Calculated properties

Calculations on N on Se's site in free-standing monolayer 2H-WSe2 with r2SCAN+rVV10 yield a favoured charge state q for EF in the middle of the gap of -1 e. Calculations on Cl on S's site beside a vacancy of S in the same plane in free-standing monolayer 2H-MoS2 with rev-vdW-DF2 yield a favoured charge state q for EF in the middle of the gap of 0.00 e.